{"formula": "Ta2YN4", "sg": "No. 63", "case": "partner: sapphire(0001), face: (0 1 0)", "xc": "a learned potential, on a structure that it relaxed and DFT didn't", "work of adhesion to sapphire(0001) by a learned potential, on a structure that it relaxed and DFT didn't [J/m²]": 1.38}